RbKFeO3 [P-1]
functional: r²SCAN+U
cell volume per atom: 16 Å3/atom

Mo2O8PuRb [No. 164]
functional: r²SCAN+U
cell volume per atom: 21 Å3/atom

Mg4Pd2Rh [No. 65]
functional: r2SCAN meta-GGA
cell volume per atom: 17 Å3/atom

CoPt5 [C2/m]
functional: r2SCAN meta-GGA
cell volume per atom: 15 Å3/atom

La11In9Al4 [Cmmm]
functional: r2SCAN meta-GGA
cell volume per atom: 29 Å3/atom

Ag2ScZn2 [No. 8]
functional: r2SCAN meta-GGA
cell volume per atom: 17 Å3/atom

AgAu4Pd [No. 2]
functional: r2SCAN meta-GGA
cell volume per atom: 17 Å3/atom

AlFe3 [No. 123]
functional: r2SCAN meta-GGA
cell volume per atom: 12 Å3/atom

C12H24B2F8Na5NdO21 [R32]
functional: r²SCAN+rVV10
cell volume per atom: 10 Å3/atom

CuTi2 [No. 63]
functional: r2SCAN meta-GGA
cell volume per atom: 15 Å3/atom

Rb3LiCr2Br9 [P-3m1]
functional: r²SCAN+U+rVV10
cell volume per atom: 29 Å3/atom

LiMgNaO2 [No. 156]
functional: r2SCAN meta-GGA
cell volume per atom: 11 Å3/atom

Cu6GaSi [No. 25]
functional: r2SCAN meta-GGA
cell volume per atom: 12 Å3/atom

AgPd2Te [No. 225]
functional: r2SCAN meta-GGA
cell volume per atom: 18 Å3/atom

LaMg5Sb4 [P-3m1]
functional: r²SCAN+rVV10
cell volume per atom: 27 Å3/atom

AlInS4Zn [No. 82]
functional: r2SCAN meta-GGA
cell volume per atom: 23 Å3/atom